non-crystalline InGaZnO4, O atom (of a hydroxyl; neighbours Ga at 1.87 Å (which has 4 O), In at 2.21 Å (6 O); H at 0.991 Å; 0.99 Å from the defect) at interstitial H (charge +1; as a hydroxyl; nearest metals Ga at 2.4 Å, Ga at 2.5 Å, In at 2.5 Å, In at 2.6 Å and Zn at 3.3 Å) by DFT-r2SCAN (remark: not checked against measurements; a learned potential made the glass; without the cell's charged background, about 0.2 eV higher per unit of positive charge; with the core hole its sign may differ) -> initial-state O 1s core-level binding energy shift relative to the O average in the defect-free film 0.76 eV, initial-state chemical shift of the O 1s XPS binding energy from the same atom's defect-free value 1.34 eV
amorphous mixed oxide of indium, gallium and zinc in the atomic proportions 3:2:1, O atom (bonded to 4 In; 3.27 Å from the defect) at an O vacancy (charge +2; the missing O was bonded to 2 In, 1 Ga and 1 Zn; nearest metals Zn at 2.5 Å, In at 2.8 Å, Ga at 2.8 Å, In at 3.3 Å and In at 3.5 Å) by DFT-r2SCAN (remark: not checked against measurements; a learned potential made the glass; includes a lasting rearrangement of the glass; without the cell's charged background, about 0.2 eV higher per unit of positive charge; with the core hole its sign may differ) -> initial-state O 1s core-level binding energy shift relative to the O average in the defect-free film -0.39 eV, initial-state chemical shift of the O 1s XPS binding energy from the same atom's defect-free value 0.07 eV
a-In-Zn-O (cation ratio In:Zn = 2:1), O atom (bonded to 4 In; 3.54 Å from the defect) at an O vacancy (charge 0; the missing O was bonded to 3 In; nearest metals In at 1.6 Å, In at 2.0 Å, In at 2.3 Å, In at 3.6 Å and In at 3.6 Å) by DFT-r2SCAN (remark: not checked against measurements; a learned potential made the glass; it may ionize in a larger cell; with the core hole its sign may differ) -> initial-state O 1s core-level binding energy shift relative to the O average in the defect-free film 0.06 eV, initial-state chemical shift of the O 1s XPS binding energy from the same atom's defect-free value -0.06 eV
a-In-Zn-O (cation ratio In:Zn = 1:2), O atom (bonded to 2 In and 2 Zn; 2.98 Å from the defect) at interstitial H (charge +1; as a hydroxyl; nearest metals Zn at 2.4 Å, Zn at 2.6 Å, Zn at 2.6 Å, In at 2.7 Å and In at 2.8 Å) by DFT-r2SCAN (remark: not checked against measurements; a learned potential made the glass; without the cell's charged background, about 0.2 eV higher per unit of positive charge; with the core hole its sign may differ) -> initial-state O 1s core-level binding energy shift relative to the O average in the defect-free film 0.29 eV, initial-state chemical shift of the O 1s XPS binding energy from the same atom's defect-free value -0.05 eV
non-crystalline Ga2O3, O atom (bonded to 3 Ga; 2.96 Å from the defect) (the higher in shift of 2 such) at an O vacancy (charge 0; the missing O was bonded to 3 Ga; nearest metals Ga at 1.3 Å, Ga at 1.7 Å, Ga at 3.0 Å, Ga at 3.2 Å and Ga at 3.3 Å) by DFT-r2SCAN (remark: not checked against measurements; a learned potential made the glass; includes a lasting rearrangement of the glass; with the core hole its sign may differ) -> initial-state O 1s core-level binding energy shift relative to the O average in the defect-free film 0.63 eV, initial-state chemical shift of the O 1s XPS binding energy from the same atom's defect-free value 0.20 eV
amorphous mixed oxide of indium, gallium and zinc in the atomic proportions 2:1:2, O atom (bonded to 1 In, 2 Ga and 1 Zn; to 2 Ga and 1 Zn without the defect; 2.27 Å from the defect) at interstitial H (charge -1; as H on metal; nearest metals Ga at 1.7 Å, In at 1.9 Å, In at 3.0 Å, Ga at 3.0 Å and In at 3.2 Å) by DFT-r2SCAN (remark: not checked against measurements; a learned potential made the glass; usually not the lowest form at this charge; without the cell's charged background, about 0.2 eV higher per unit of positive charge; with the core hole its sign may differ) -> initial-state O 1s core-level binding energy shift relative to the O average in the defect-free film -0.01 eV, initial-state chemical shift of the O 1s XPS binding energy from the same atom's defect-free value -0.12 eV
amorphous mixed oxide of indium, gallium and zinc in the atomic proportions 1:1:2, O atom (bonded to 1 In, 1 Ga and 1 Zn; 2.53 Å from the defect) at an O vacancy (charge +2; the missing O was bonded to 1 In, 1 Ga and 2 Zn; nearest metals Zn at 2.4 Å, Zn at 2.4 Å, Ga at 2.6 Å, Zn at 3.3 Å and Ga at 3.4 Å) by DFT-r2SCAN (remark: not checked against measurements; a learned potential made the glass; includes a lasting rearrangement of the glass; without the cell's charged background, about 0.2 eV higher per unit of positive charge; with the core hole its sign may differ) -> initial-state O 1s core-level binding energy shift relative to the O average in the defect-free film -0.42 eV, initial-state chemical shift of the O 1s XPS binding energy from the same atom's defect-free value -0.78 eV
amorphous mixed oxide of indium, gallium and zinc in the atomic proportions 4:1:1, O atom (bonded to 2 Ga and 1 Zn; 2.53 Å from the defect) at an O vacancy holding one H (charge +1; as H on metal; the missing O was bonded to 3 In and 1 Ga; nearest metals In at 2.1 Å, Ga at 2.2 Å, In at 2.3 Å, In at 2.7 Å and Zn at 3.0 Å) by DFT-r2SCAN (remark: not checked against measurements; a learned potential made the glass; without the cell's charged background, about 0.2 eV higher per unit of positive charge; with the core hole its sign may differ) -> initial-state O 1s core-level binding energy shift relative to the O average in the defect-free film 0.22 eV, initial-state chemical shift of the O 1s XPS binding energy from the same atom's defect-free value 0.30 eV
amorphous mixed oxide of indium, gallium and zinc in the atomic proportions 3:1:2, O atom (bonded to 1 Ga and 3 Zn; 2.96 Å from the defect) at an O vacancy (charge +2; the missing O was bonded to 1 In, 1 Ga and 2 Zn; nearest metals Zn at 2.6 Å, Zn at 2.9 Å, Ga at 3.1 Å, In at 3.1 Å and In at 3.4 Å) by DFT-r2SCAN (remark: not checked against measurements; a learned potential made the glass; includes a lasting rearrangement of the glass; without the cell's charged background, about 0.2 eV higher per unit of positive charge; with the core hole its sign may differ) -> initial-state O 1s core-level binding energy shift relative to the O average in the defect-free film 0.01 eV, initial-state chemical shift of the O 1s XPS binding energy from the same atom's defect-free value 0.22 eV
amorphous In2O3, O atom (bonded to 3 In; 2.60 Å from the defect) at an O vacancy holding two H (charge 0; as two H on metals; the missing O was bonded to 4 In; nearest metals In at 2.0 Å, In at 2.1 Å, In at 2.9 Å, In at 3.2 Å and In at 3.6 Å) by DFT-r2SCAN (remark: not checked against measurements; a learned potential made the glass; the structure isn't a minimum in HSE06; with the core hole its sign may differ) -> initial-state O 1s core-level binding energy shift relative to the O average in the defect-free film -0.06 eV, initial-state chemical shift of the O 1s XPS binding energy from the same atom's defect-free value -0.01 eV
amorphous In-Ga-Zn oxide (In:Ga:Zn = 3:1:1), O atom (bonded to 2 In and 2 Zn; 2.86 Å from the defect) at an O vacancy holding one H (charge -1; as H on metal; the missing O was bonded to 2 In and 1 Zn; nearest metals In at 1.6 Å, In at 2.1 Å, In at 2.2 Å, Zn at 2.6 Å and Zn at 3.1 Å) by DFT-r2SCAN (remark: not checked against measurements; a learned potential made the glass; it may ionize in a larger cell; metals trap two of the electrons, and in HSE06 such forms are almost never as stable as charge +1; without the cell's charged background, about 0.2 eV higher per unit of positive charge; with the core hole its sign may differ) -> initial-state O 1s core-level binding energy shift relative to the O average in the defect-free film 0.63 eV, initial-state chemical shift of the O 1s XPS binding energy from the same atom's defect-free value 0.10 eV
a-In-Ga-O (cation ratio In:Ga = 3:1), O atom (bonded to 2 In and 1 Ga; 3.65 Å from the defect) at an O vacancy holding one H (charge +1; as H on metal; the missing O was bonded to 3 In and 1 Ga; nearest metals Ga at 1.7 Å, In at 2.2 Å, In at 2.5 Å, Ga at 3.3 Å and In at 3.4 Å) by DFT-r2SCAN (remark: not checked against measurements; a learned potential made the glass; without the cell's charged background, about 0.2 eV higher per unit of positive charge; with the core hole its sign may differ) -> initial-state O 1s core-level binding energy shift relative to the O average in the defect-free film -0.29 eV, initial-state chemical shift of the O 1s XPS binding energy from the same atom's defect-free value 0.03 eV
a-In-Zn-O (cation ratio In:Zn = 1:5), O atom (neighbours Zn at 1.89 Å (which has 3 O), Zn at 1.94 Å (3 O), Zn at 1.99 Å (4 O), In at 2.23 Å (6 O); 3.45 Å from the defect) at an O vacancy (charge +2; the missing O was bonded to 4 Zn; nearest metals Zn at 2.1 Å, Zn at 2.5 Å, Zn at 2.6 Å, Zn at 2.7 Å and Zn at 3.7 Å) by DFT-r2SCAN (remark: not checked against measurements; a learned potential made the glass; includes a lasting rearrangement of the glass; without the cell's charged background, about 0.2 eV higher per unit of positive charge; with the core hole its sign may differ) -> initial-state O 1s core-level binding energy shift relative to the O average in the defect-free film 0.63 eV, initial-state chemical shift of the O 1s XPS binding energy from the same atom's defect-free value 0.62 eV
amorphous mixed oxide of indium, gallium and zinc in the atomic proportions 1:3:2, O atom (bonded to 1 In and 2 Ga; 2.96 Å from the defect) at interstitial H (charge -1; as H on metal; nearest metals In at 1.8 Å, Zn at 2.0 Å, In at 2.8 Å, Ga at 2.9 Å and Zn at 3.2 Å) by DFT-r2SCAN (remark: not checked against measurements; a learned potential made the glass; usually not the lowest form at this charge; without the cell's charged background, about 0.2 eV higher per unit of positive charge; with the core hole its sign may differ) -> initial-state O 1s core-level binding energy shift relative to the O average in the defect-free film 0.50 eV, initial-state chemical shift of the O 1s XPS binding energy from the same atom's defect-free value -0.11 eV
a-Ga-Zn-O (cation ratio Ga:Zn = 1:2), O atom (bonded to 1 Ga and 2 Zn; 1.58 Å from the defect) at interstitial H (charge -1; as a hydroxyl; nearest metals Zn at 2.4 Å, Ga at 2.4 Å, Zn at 2.4 Å, Zn at 2.7 Å and Zn at 2.7 Å) by DFT-r2SCAN (remark: not checked against measurements; a learned potential made the glass; metals trap two of the electrons, and in HSE06 such forms are almost never as stable as charge +1; without the cell's charged background, about 0.2 eV higher per unit of positive charge; with the core hole its sign may differ) -> initial-state O 1s core-level binding energy shift relative to the O average in the defect-free film -0.32 eV, initial-state chemical shift of the O 1s XPS binding energy from the same atom's defect-free value -0.14 eV
a-In-Ga-O (cation ratio In:Ga = 1:2), O atom (bonded to 2 In and 1 Ga; 3.13 Å from the defect) at interstitial H (charge +1; as a hydroxyl; nearest metals Ga at 2.3 Å, In at 2.5 Å, In at 2.5 Å, Ga at 2.7 Å and Ga at 2.9 Å) by DFT-r2SCAN (remark: not checked against measurements; a learned potential made the glass; without the cell's charged background, about 0.2 eV higher per unit of positive charge; with the core hole its sign may differ) -> initial-state O 1s core-level binding energy shift relative to the O average in the defect-free film -0.44 eV, initial-state chemical shift of the O 1s XPS binding energy from the same atom's defect-free value 0.23 eV